Calculated properties

CuMnFeTe3 [P21/m] by r2SCAN+rVV10 → Cu 3d PDOS at EF (states/eV/Cu atom) 0.23, Mn 3d PDOS at EF (states/eV/Mn atom) 0.22, Fe 3d PDOS at EF (states/eV/Fe atom) 0.30, Te 5s PDOS at EF (states/eV/Te atom) 0.005, Te 5p PDOS at EF (states/eV/Te atom) 0.39
RhNb3Te6 [P6322] by DFT-r2SCAN → Rh 4d PDOS at EF (states/eV/Rh atom) 1.24, Nb 4d PDOS at EF (states/eV/Nb atom) 1.18, Te 5s PDOS at EF (states/eV/Te atom) 0.043, Te 5p PDOS at EF (states/eV/Te atom) 0.26